Calculated properties

1. cubic ruthenium monoaluminide (Pm3̄m), [010]-oriented step edge on the aluminum-terminated (100) face, non-reconstructed, one atomic layer in height: LDA on rescaled PBEsol geometries (remark: the same calculation in r2SCAN+rVV10 missed its lab check) step formation energy β per unit length extrapolated to infinite terrace width from 6.0–14.9 Å wide terraces 315.3 meV/Å
2. Cu (Fm-3m), step along [1-10] on the (110) surface, unreconstructed, one layer high: PBEsol (remark: the same calculation in r2SCAN+rVV10 missed its lab check; not converged with the slab's thickness or the k-mesh) step formation energy β per unit length extrapolated to infinite terrace width from 5.4–16.1 Å wide terraces 1.3 meV/Å
3. cubic iridium (Fm3̄m), type-B ledge (close-packed, with a triangular microfacet as its riser) on the (111)-oriented surface, non-reconstructed, one atomic layer in height: r2SCAN+rVV10 on rescaled PBEsol geometries (remark: this method missed its lab check) step formation energy β per unit length extrapolated to infinite terrace width from 5.5–14.9 Å wide terraces 234.0 meV/Å
4. cubic aluminium (Fm3̄m), {100}-microfaceted close-packed step (A step) on the (111) surface, non-reconstructed, one atomic layer in height: PBEsol (remark: the same calculation in r2SCAN+rVV10 missed its lab check; not converged with the slab's thickness or the k-mesh) step formation energy β per unit length extrapolated to infinite terrace width from 6.6–13.9 Å wide terraces 88.6 meV/Å
5. Mo (Im-3m), step along [0-11] (that of faces tilted towards (100)) on the (211) surface, unreconstructed, one layer high: LDA on rescaled PBEsol geometries (remark: the same calculation in r2SCAN+rVV10 missed its lab check; depends on the convention for the terraces' area, here their perpendicular projection) step formation energy β per unit length extrapolated to infinite terrace width from 4.5–15.4 Å wide terraces 109.8 meV/Å